DFT results

crystal, symmetry, system, functional, remark, surface energy σ [J m-2]
chalcopyrite GaAlAs2(110) surface, -, 6.0 Å thick, WC, doubtful: it includes the strain energy of another functional's geometry, 0.80
In2Sn7(10-10) surface, P-31m, 14.8 Å thick, PBEsol, -, 0.48
CuIn2Sn2(110) surface, C2/c, 11.2 Å thick, vdW-DF3-opt2, doubtful: it includes the strain energy of another functional's geometry, 0.63
Co2Hf3Si4, C2/m, "(110) surface, 14.2 Å film", HSE06, doubtful: it includes the strain energy of another functional's geometry, 2.13
TaMo2N3(10-10) surface, P-31m, 12.9 Å thick, PBEsol, -, 2.79
KSrRhH6(110) surface, F-43m, 10.8 Å thick, PBEsol, -, 0.41
SrAuP(11-20) surface, P6_3/mmc, 6.5 Å thick, PET-OMat-S (machine-learned potential), -, 0.75
MnCu2Ga(110) surface, Fm-3m, 8.3 Å thick, PBEsol, -, 1.57
AcHO2(100) surface, P2_1, 17.0 Å thick, optB86b-vdW, doubtful: it includes the strain energy of another functional's geometry, 0.68
Sc5In4Ga(101) surface, P4/mmm, 9.4 Å thick, SevenNet-0 (machine-learned potential), -, 1.16
MgSn4Te5(11-20) surface, R-3m, 8.8 Å thick, SCAN+rVV10, doubtful: it includes the strain energy of another functional's geometry, 0.31
Nb3W2Mo2(10-11) surface, R-3m, 3.8 Å thick, r2SCAN, -, 3.31